MS0 gives LaY3Si4 (Cm) (Cm order with 44% unlike pairs) (remark: doubtful: it includes the strain energy of another functional's geometry) a total energy with respect to the Amm2 configuration with 39% unlike-atom pairs of -7.178 meV per atom.